Computed values

Within DFT-r2SCAN, TiTaCo2Al4 (P4mm) is found to have a formation energy per atom of -0.30 eV atom⁻¹. Bi2Se2Te (R3m) was studied in rVV10, where its formation energy per atom equals -0.34 eV atom⁻¹. As measured, Bi2Se2Te (R-3m) has a formation enthalpy of -0.265 eV/atom. Au3Sn2 (Fdd2) was studied in PET-OMat-S (machine-learned potential), where its formation energy per atom equals -0.13 eV atom⁻¹. Ba2Pb6Se5S3 (I4/mmm) was studied in SevenNet-0 (machine-learned potential), where its formation energy per atom equals -0.93 eV atom⁻¹. Within DFT-HSE06, ScIrO4 (P21/c) (remark: doubtful: it includes the strain energy of another functional's geometry) is found to have a formation energy per atom of -1.82 eV atom⁻¹. HfMoN2 (Pnma) was studied in r²SCAN+SOC (remark: doubtful: it includes the strain energy of another functional's geometry), where its formation energy per atom equals -1.26 eV atom⁻¹. Nb6Ru7 (R-3m) was studied in DFT-PBEsol, where its formation energy per atom equals -0.13 eV atom⁻¹. Within SCAN+rVV10, Al2Ga4P5As (P1) (remark: doubtful: it includes the strain energy of another functional's geometry) is found to have a formation energy per atom of -0.52 eV atom⁻¹. Within DFT-HSE06, NaMg2AlSe4 (I-42m) is found to have a formation energy per atom of -1.29 eV atom⁻¹. Within DFT (LDA), BaSr2Te3 (C2/c) (remark: doubtful: it includes the strain energy of another functional's geometry) is found to have a formation energy per atom of -1.76 eV atom⁻¹. Within DFT (LDA), ordered Mg0.25Cd0.75O (Cmmm) (remark: doubtful: it includes the strain energy of another functional's geometry) is found to have a formation energy per atom of -1.54 eV atom⁻¹. Ti5In (P-62m) was studied in MACE-MPA-0 (machine-learned potential), where its formation energy per atom equals -0.05 eV atom⁻¹. Within DFT-r2SCAN, SrGaNbO5 (C2/c) is found to have a formation energy per atom of -2.89 eV atom⁻¹. stannite Cu2HgSiTe4 (I-42m) was studied in DFT-PBEsol, where its formation energy per atom equals -0.09 eV atom⁻¹. A two-dimensional structure of CrSeBr (Pmmn) (1 ML) was studied in r²SCAN+rVV10, where its formation energy per atom equals -1.00 eV atom⁻¹. Mo2VReTe8 (Imm2) was studied in rev-vdW-DF2, where its formation energy per atom equals -0.21 eV atom⁻¹.